Crystal  Symmetry  Theory  Remark  Density [g cm⁻³]
trigonal BaRhV2O8  P-3  r2SCAN  -  4.51
orthorhombic KB3N2H12  Cmcm  r2SCAN  -  1.03
orthorhombic Sr4MnPdO8  Cmmm  r2SCAN+U  -  5.69
hexagonal CsMo3S3  P6_3/m  r2SCAN  -  5.05
orthorhombic C12H12DyNaO12  C222_1  r2SCAN+rVV10  -  2.34
monoclinic CrMn4Ru  C2  r2SCAN  -  7.40
hexagonal Sc5Pd3  P6_3/mcm  r2SCAN  -  5.75
monoclinic La4PdAl  P2_1/m  r2SCAN  -  6.46
tetragonal ordered Fe3Ge0.5Si0.5  P4/mmm  r2SCAN  elastically unstable  7.77
tetragonal Sr2RhBiN  P4/mmm  r2SCAN+rVV10  -  6.86
Pt9Si2Sb  P4/mmm  r2SCAN  -  17.5
orthorhombic Ni2Pd2Cu  Cmmm  r2SCAN  -  10.3
tetragonal CoPd3Pt4  I4/mmm  r2SCAN  -  16.3
tetragonal YZr4Ir5  P4/mmm  r2SCAN  elastically unstable  12.8
rhombohedral Ba4Cr2WMoO12  R-3m  r2SCAN+U  -  7.19
trigonal Sr3Cr2NbO9  P-3m1  r2SCAN+U  -  5.63
cubic PdPtCuGa  F-43m  r2SCAN  elastically unstable  13.1
TaVF6  R-3m  r2SCAN+U  -  4.37
L21 Fe2TiAl  -  r2SCAN  -  6.26
W11MoO36  Pmmm  r2SCAN  -  6.24
orthorhombic SrRhO2  Cmcm  r2SCAN  elastically unstable  6.11
Fe5Ga3Si2  Cmcm  r2SCAN  -  6.87
NH4NiGa2(PO4)3·2H2O  C2/c  r2SCAN+U  -  3.13
rhombohedral La3Ni8Al  R3m  r2SCAN  elastically unstable  8.27